Compound	System	Theory	Remark	Average length of the Al–Al bonds joining the added atoms to the substrate [Å]	Mean Al-O bond length at the interface with the substrate, added-atom bonds only [Å]	Mean Ni-Al bond length at the interface with the substrate, added-atom bonds only [Å]
Al-terminated CsCl-type NiAl(111) under a thin melt-quenched Al2O3 layer	surface cell of 128 Å², layer of 51 atoms/nm², ensemble average over 2 samples	DFT (r2SCAN)	a learned potential made the layer	2.75	1.84	2.49